Computed values

[DFT-r2SCAN] triclinic Li4CoO4 (space group P-1, No. 2): maximum on-site magnetic moment = 2.94 Bohr magnetons, magnetic polarization J = 0.00 T, FM stabilisation energy against the most favourable competing order = -12 meV per magnetic atom
[DFT-PBE] TcMnAl2 (space group Fm-3m): maximum on-site magnetic moment = 2.88 Bohr magnetons, magnetic polarization J = 0.00 T, absolute value of the spin polarization at EF = 0.0 %, FM stabilisation energy against the most favourable competing order = -20 meV per magnetic atom
[r2SCAN+rVV10] triclinic Pd2GaBr7 (space group P-1, No. 2): E_latt = 233.5 kJ/mol
[DFT-r2SCAN] cubic Tl2AgGaF6 (space group Fm-3m, No. 225): D_calc = 7.31 g/cm^3, E_compound − E_competing phases = -22 meV/atom, cohesive energy of the solid = 3.75 eV atom⁻¹